First-principles data

* Ca3Ge3Pd (Cmcm): MS-B86bl density of states within about 0.4 eV of the Fermi level 0.377 states/eV per atom
* CaRuO3 (P6322), Na substituting for Ca, 1 in 6: AM05 density of states within about 0.4 eV of the Fermi level 0.559 states/eV per atom
* AmCl3 (P63/m): PBEsol net moment 1.5 μB per atom
* Ge3Si10Sn (R3m), phosphorus substituting for silicon (P_Si) (site 7 of 10), site fraction 1/30: PBEsol substitution energy 0.2 eV
* AgBiZn (C2/m), neutral antisite zinc on the bismuth sublattice (Zn_Bi), 24-atom supercell: HSE06 density of states within about 0.4 eV of the Fermi level 0.227 states/eV per atom
* BaAg2SiSTe3 (Cm), Sb substituting for Si, 1 in 4: LDA (remark: doubtful: it includes the strain energy of another functional's geometry) substitution energy 1.3 eV
* ordered CdS0.5Se0.5 (I41/amd): optB86b-vdW calculated band gap 0.0 eV
* GaPtS (100) surface (P21), d_slab = 11.0 Å: LDA (remark: doubtful: it includes the strain energy of another functional's geometry) surface energy 0.8 J/m²
* Ga2Pt2Zn (P4/mbm): PET-OMat-S (machine-learned potential) shear modulus (Hill average) 34.68 GPa, Young's modulus (Hill average) 95.72 GPa, elastic constant C11 179.6 GPa, elastic constant C12 122.9 GPa, elastic constant C13 117.2 GPa, elastic constant C33 140.7 GPa
* ordered In0.8Ga0.2P0.8Sb0.2 (100) surface (Imm2), d_slab = 4.2 Å: HSE06 (remark: doubtful: it includes the strain energy of another functional's geometry) surface energy 0.5 J/m²
* V3B2 (P4/mbm), Y substituting for V (12-fold site), 1 in 18: HSE06 (remark: doubtful: it includes the strain energy of another functional's geometry) substitution energy 5.8 eV
* CrRu5Si4 (P4/mmm): MS0 (remark: not the ground state) density of states within about 0.2 eV of the Fermi level 0.192 states/eV per atom, largest spin moment on one atom 2.500 μB
* KRhTe2 (R3m), platinum substituting for rhodium (Pt_Rh), site fraction 1/7: PET-OMat-S (machine-learned potential) substitution energy 0.1 eV
* ordered Hf0.5Zr0.5N (P-6m2), neutral missing nitrogen atom (v_N), 48-atom supercell: HISS density of states within about 0.4 eV of the Fermi level 0.217 states/eV per atom
* MoSi2-type Ti2Pd (I4/mmm), Mn substituting for Pd, 1 in 9: r2SCAN lattice constant a 3.084 Å, lattice constant c 9.927 Å, mean distance from the doped site to its 8 nearest neighbours 2.657 Å, change in volume per atom -1.213 %
* VFe4Al3 (P4/mmm): SCAN+rVV10 density of states within about 0.4 eV of the Fermi level 0.647 states/eV per atom, spin polarisation near the Fermi level -62.98 %, largest spin moment on one atom 0.730 μB
* Co2VZr3 (Fmm2): PET-OMat-S (machine-learned potential) (remark: doubtful: the cell and its end members may not have kept one structure) energy of mixing from V2Co and Zr2Co in the I4/mcm structure 81.07 meV/atom
* ordered Ta0.75Nb0.25NO (Cm): HSE06@PBE calculated band gap 3.4 eV
* Co12IrNb8Ru3 (R-3m): SevenNet-l3i5 (machine-learned potential) shear modulus (Hill average) 55.53 GPa, Young's modulus (Hill average) 153.7 GPa, elastic constant C11 305.4 GPa, elastic constant C12 177.7 GPa, elastic constant C13 174.9 GPa, elastic constant C33 319.3 GPa
* CrSbSe3 (Pnma), Hg substituting for Sb, 1 in 8: r2SCAN substitution energy 1.3 eV
* BiCsMg (100) surface (P4/nmm), d_slab = 7.5 Å: HSE06 ionization potential 3.5 eV
* Na4NiPtSe4 (Cm): MACE-MPA-0 (machine-learned potential) volume 22 Å³ per atom
* GeNbPt (010) surface (Pnma), d_slab = 9.8 Å: r2SCAN+SOC surface energy 2.0 J/m²
* Ir2SbSnSr (P4/nmm): HSE06 energy of formation -0.6 eV per atom